Simulation summary

With HSE06, we obtain for a single O2 molecule in an interstitial position in amorphous 5:1 Ga-Zn oxide (remark: a learned potential made the glass; not checked against measurements, and a related check on crystals missed) a standard deviation of the effective electron-electron correlation energy U over near-void sites of 0.31 eV. Calculations on the band of the bend of OH bonded to Si (mixed with the Si-O stretch of OH bonded to Si; 2 modes per cell) at the reacting site after the step O-MoCl4* + H2O → O-MoCl3(OH)* + HCl (earlier: MoCl5 binds at O-H and loses Cl as HCl) on low-cristobalite SiO2(101) (single-silanol coverage: 4.9 nm⁻²) (1.6 nm² per periodic cell) with r²SCAN+rVV10 (remark: not checked against measurements; the product may have lower forms) yield an IR band intensity per simulation cell (electric field along the surface normal) of 180 km/mol. With r2SCAN, we obtain for Cd_Si at the 60° perfect dislocation in Si (space group Fd-3m) (Burgers vector 1/2⟨110⟩, line along ⟨110⟩, glide plane (111), core structure: glide set, with a 5/7 ring and its core atoms paired along the line, one defect per 15.4 Å of line) (remark: this method missed its lab check) a binding energy to the dislocation (positive = attractive) at a Fermi level 0.21 eV above the VBM of 1.39 eV and a binding energy to the dislocation (positive = attractive) at a Fermi level 0.34 eV above the VBM of 1.49 eV. Calculations on an O atom (bonded to 1 In and 2 Ga; 3.36 Å from the defect) at interstitial H (charge -1; as a hydroxyl; nearest metals Ga at 2.5 Å, Ga at 2.5 Å, Ga at 2.6 Å, Ga at 2.6 Å and Ga at 2.9 Å) in indium gallium oxide (amorphous, 1 In per 5 Ga) with r2SCAN (remark: not checked against measurements; a learned potential made the glass; metals trap two of the electrons, and in HSE06 such forms are almost never as stable as charge +1; includes a lasting rearrangement of the glass; without the cell's charged background, about 0.2 eV higher per unit of positive charge; with the core hole its sign may differ) yield an initial-state ΔBE(O 1s) vs. the O mean in the defect-free film of 0.24 eV and an initial-state O 1s core-level binding energy shift relative to the same atom in the defect-free structure of -0.14 eV. Calculations on Bi_2 on clean InP(110) (lowest-energy non-flat-lying structure) with r²SCAN+rVV10 yield a shortest Bi-Bi bond length in the cluster of 2.93 Å, a shortest distance to a surface P atom of 2.72 Å, a Bader charge transfer from the cluster to the support (positive when the cluster loses electrons) of 0.09 e, a cluster-projected net spin moment, Hirshfeld scheme of 1.8 μ_B and a binding energy of the cluster to the surface, relative to the free cluster in the same frozen geometry (positive if bound) of 1.35 eV. Calculations on the metal atom (of those within 4 Å) whose 1s level changes most at an O vacancy (charge +2) in amorphous Ga-Zn oxide (Ga:Zn = 1:2) with HSE06 ΔSCF on r²SCAN geometries (remark: not checked against measurements; a learned potential made the glass; most sites include a lasting rearrangement of the glass) yield a 1σ of the Zn 2p CLS (N = 25 sites with Zn as that atom) of 0.48 eV. With RPBE//rev-vdW-DF2, we obtain for the reaction cyclo[CCCHCH(O)CHCH]* + O* → cyclo[CCCHCCH(O)CH]* + OH* on Ir(100) an Ea relative to separately adsorbed reactants of 1.66 eV. With HSE06 on r²SCAN geometries, we obtain for an In atom (with a share of the trapped electrons; neighbours O at 2.08, 2.12, 2.18, 2.54 and 2.60 Å; nearest metal Ga at 3.01 Å; 1.94 Å from the defect) at an O vacancy (charge 0; the missing O was bonded to 1 In and 2 Ga; nearest metals Ga at 1.3 Å, In at 1.9 Å, Ga at 2.0 Å, Zn at 3.3 Å and Ga at 3.4 Å) in a-InGaZnO (In:Ga:Zn = 1:4:1) (remark: such values missed their lab check, which had only other elements; a learned potential made the glass) a ¹¹⁵In quadrupole coupling C_Q (eQV_zz/h) of -168 MHz and a quadrupolar asymmetry of 0.80. Calculations on a defect pair of a fluorine interstitial defect and a silicon monovacancy in 4H-SiC (space group P63mc) (4H polytype, charge state -1, point group Cs) with r2SCAN (remark: the ground state's spin is unsure) yield a F–C bond length at the defect of 1.442 Å and a total spin moment m_spin of 2 μ_B. Calculations on Al on B's site next to N on B's site in h-BN (space group P63/mmc) (at the measured lattice, charge +1, spin 1/2, about C1 symmetry, nucleus: N with 3 B at 1.42 to 1.45 Å, 2.89 Å from the atom with the most spin) with r²SCAN on HSE06 geometries (remark: in a test radical the isotropic part was over 25% off the all-electron value) yield a ¹⁴N isotropic hyperfine coupling constant of 1.99 MHz and a nitrogen-14 anisotropic hyperfine parameter (A∥ − a)/2 of 1.64 MHz. Calculations on a surface Ga atom (bonded to 3 N, and to O of the adsorbate; level with the adsorbate-free surface's top heavy atom; Ga-N 1.91 to 1.98 Å, Ga-adsorbate O 1.87 Å) beside reacted hexafluoroacetylacetone (enol) (split into C5HF6O2 (on Ga and N) and H (on N)) on clean (10-10) surface of GaN (adsorbed at an areal density of 1.01/nm²) with r²SCAN ΔSCF on r²SCAN+rVV10 geometries (remark: its lab check passed, but had no case like this; other products may be lower) yield a XPS chemical shift of Ga 2p3/2 from the substrate component of 0.76 eV, an initial-state term of ΔEB(Ga 2p3/2) relative to the substrate line of 0.46 eV and a final-state component of the Ga 2p3/2 CLS (referenced to the substrate line) of 0.30 eV. Calculations on the reaction SiH3N(CH3)2* → N(CH3)2* + SiH3* on Si-terminated PtSi(011) (axes b < a < c) precovered with 3.8 CH3 per nm² (slab cell with a surface area of 1.58 nm²) with optB88-vdW//rev-vdW-DF2 (remark: the same calculation in rev-vdW-DF2 missed its lab check on clean surfaces' barriers; any barrier to entering the layer is left out) yield an ETS relative to the gas-phase reactant of -0.69 eV. With TASK, we obtain for an O vacancy near the interface of Hf0.5Zr0.5O2/SiO2 on Si(001) (0.6 Å into the amorphous SiO2 from interface 2, the first interface of SiO2 with Hf0.5Zr0.5O2, at a site bonded to 2 Si) (remark: one site in one model; shallow levels aren't counted) a stable charge state throughout the Si band gap of 0.00 e. Calculations on a defect pair of a titanium-on-hafnium substitution and a strontium-on-hafnium substitution in m-HfO2 (most stable configuration of each charge state) with HSE06 (remark: the pair may not be bound; the supercell may bias an open shell's anisotropy; not checked against measurements) yield a Fermi level above EV at which the stable charge state changes between -2 and -3, for a hydrostatic volume change of -1.5% of 4.500 eV, a Fermi level above EV at which the stable charge state changes between -2 and -3, for a hydrostatic volume change of +1.5% of 4.357 eV, a thermodynamic transition level ε(-2/-3) relative to the valence band maximum under -2% biaxial strain in the (001) plane of 4.694 eV, a thermodynamic transition level ε(-2/-3) relative to the valence band maximum under +2% biaxial strain in the (001) plane of 4.207 eV, a Fermi level above EV at which the stable charge state changes between -2 and -3, at -1% strain under uniaxial stress along [100] of 4.487 eV and a Fermi level above EV at which the stable charge state changes between -2 and -3, at +1% strain under uniaxial stress along [100] of 4.360 eV. Calculations on a defect pair of a silicon-on-aluminum substitution and an oxygen-on-arsenic substitution in AlAs (aluminum arsenide) (defect charge 0, point group C3v) with HSE06 at r²SCAN's lattice yield an average O–Al bond length (3 bonds of the defect O, 64-site supercell, single k-point) of 1.895 Å and an average Si–As bond length (3 bonds of the defect Si, 64-site supercell, single k-point) of 2.441 Å. With r2SCAN, we obtain for an O atom (bonded to 2 In and 1 Ga; 3.43 Å from the defect) at an O vacancy holding one H (charge -1; as H on metal; the missing O was bonded to 2 In and 1 Ga; nearest metals In at 1.6 Å, In at 2.1 Å, Ga at 2.4 Å, Zn at 3.6 Å and In at 3.9 Å) in amorphous In-Ga-Zn oxide (In:Ga:Zn = 10:1:1) (remark: not checked against measurements; a learned potential made the glass; it may ionize in a larger cell; metals trap two of the electrons, and in HSE06 such forms are almost never as stable as charge +1; without the cell's charged background, about 0.2 eV higher per unit of positive charge; with the core hole its sign may differ) an initial-state ΔBE(O 1s) vs. the O mean in the defect-free film of -0.18 eV and an initial-state O 1s core-level binding energy shift relative to the same atom in the defect-free structure of -0.26 eV.